Simulation summary

Task: estimate the DFT-PBEsol result for Hf2SiGeO8 (P-1).
Answer: electron effective mass 0.73 m_e

Task: estimate the PBE+U result for cubic Cu4OS (P-43m, No. 215).
Answer: electron effective mass 0.50 m_e

Task: estimate the DFT (LDA) result for a sheet of hexagonal MoSeTe (P6_3mc, No. 186) (1-layer).
Answer: electron effective mass 0.59 m_e

Task: estimate the rev-vdW-DF2 result for a sheet of monoclinic BiSbSeTe2 (C2/m, No. 12) (2L).
Answer: electron effective mass 0.08 m_e

Task: estimate the DFT-PBEsol result for cubic ZnSc2S4 (Fd-3m, No. 227).
Answer: electron effective mass 0.24 m_e

Q: What does DFT-PBE give for NiHfO3 (R-3)?
A: The electron effective mass is 2.53 m_e.

Task: estimate the DFT-PBE result for rhombohedral InAlO3 (R3c, No. 161).
Answer: electron effective mass 0.29 m_e

Q: What does DFT (LDA) give for monoclinic Sc2TaNbO8 (C2, No. 5)?
A: The electron effective mass is 2.75 m_e.